Task: estimate the HSE06 result for Zn on a lattice site (Zn_Si) in diamond cubic silicon (space group Fd3̄m, no. 227) (net spin 1 μB at charge -1 and 0 μB at charge -2) (remark: the carrier changes its orbital on the way; this level is far from its measurements; such barriers missed their lab check, and real ones can be far lower).
Answer: height of the crossing point above the initial-state minimum in the configuration coordinate diagram, electron capture at q = -1 0.14 eV, Marcus activation energy for electron capture by the defect in charge state -1 0.21 eV and hole capture barrier from Marcus theory (initial charge state -2) 0.43 eV

Task: estimate the r2SCAN result for C on O's site in α-quartz SiO2 (space group P3221) (net spin 2 μB at charge 0 and 1 μB at charge -1) (remark: from an extrapolated curve; such barriers missed their lab check, and real ones can be far lower).
Answer: height of the crossing point above the initial-state minimum in the configuration coordinate diagram, electron capture at q = 0 0.27 eV

Q: What does HISS give for Hf-site Mn (Mn_Hf) in monoclinic hafnium dioxide (net spin 3 μB at charge 0 and 4 μB at charge -1) (remark: from an extrapolated curve; such barriers missed their lab check, and real ones can be far lower)?
A: The height of the crossing point above the initial-state minimum in the configuration coordinate diagram, electron capture at q = 0 is 1.72 eV.

Q: What does DD-r2SCAN give for an interstitial O atom (Oᵢ) in β-silicon nitride (net spin 1 μB at charge +1 and 0 μB at charge 0, in a metastable form at charge 0) (remark: from an extrapolated curve; such barriers missed their lab check, and real ones can be far lower)?
A: The classical activation energy for hole capture at charge 0, from the CC diagram is 0.03 eV.